MACE-MPA-0 (machine-learned potential) run on Ga8Se5Te2S, sheet finished: mixing energy relative to isostructural Ga8Se5S3 and Ga8Se5Te3 sheets = 0.428 meV atom⁻¹